Compound & Symmetry & Case & Functional & Remark & Defect formation energy [eV] \\
\hline
C15 V2Zr & - & neutral antisite vanadium on the Zr sublattice, vanadium-rich, 24 atoms/cell & r2SCAN+rVV10 & - & 0.59 \\
Ta & Im-3m & neutral H interstitial, 32-atom cell, from the pure elements & PBEsol & - & -0.48 \\
InGa3Se3S & P3m1 & neutral Se vacancy (site 1 of 3), 32-atom cell, from the pure elements & SevenNet-0+D3(BJ) (machine-learned potential) & - & 2.38 \\
CGe2Si3 & #156 & C_Ge^0 center (site 2 of 2), pure-element reservoirs, 24-atom supercell & PBE+D2 & doubtful: it includes the strain energy of another functional's geometry & 0.57 \\
C6Cs2IrLiN6 & #225 & N_C^0 center, pure-element reservoirs, 32-atom supercell & PBEsol & doubtful: the cell's symmetry or starting geometry may have kept it from a lower structure & 1.60 \\
MnO4Sr2 & #139 & V_Sr^0 center, pure-element reservoirs, 28-atom supercell & PBEsol & doubtful & 7.79 \\
NbRu4TaTi2 & #123 & V_Nb^0 center, pure-element reservoirs, 32-atom supercell & PET-OMat-S (machine-learned potential) & - & 0.97 \\
Al5Ga3Te4Se4 & - & neutral Se vacancy (site 2 of 3) in a sheet, 32-atom cell, from the pure elements & PBEsol & - & 3.30 \\
wurtzite CdTe & - & O_i^0 center, tellurium-rich, 36 atoms/cell & r2SCAN+D3(BJ) & doubtful: it includes the strain energy of another functional's geometry & -0.25 \\
MoNbS8W2 & #187 & V_S^0 center (site 2 of 4), pure-element reservoirs, 36-atom supercell & PBE+D3(BJ) & - & 2.90 \\
BrClNa2 & #166 & Cl_Br^0 center, pure-element reservoirs, 28-atom supercell & LDA & - & -0.33 \\
rocksalt AsSc & - & V_As^0 center, scandium-rich, 32 atoms/cell & PBE & - & 0.22 \\
alpha-OSn & - & V_O^0 center, oxygen-rich, 32 atoms/cell & SevenNet-l3i5 (machine-learned potential) & doubtful: it includes the strain energy of another functional's geometry & 3.50 \\
Al2As5BIn2 & #1 & V_In^0 center (site 2 of 2), pure-element reservoirs, 30-atom supercell & MACE-MPA-0+D3(BJ) (machine-learned potential) & - & 1.76 \\
N2NbTa & #164 & V_Ta^0 center, pure-element reservoirs, 32-atom supercell & PET-OMat-S (machine-learned potential) & - & 0.99 \\
B2 CoFe & - & B_i^0 center, cobalt-rich, 32 atoms/cell & PET-OMat-S (machine-learned potential) & - & 1.13 \\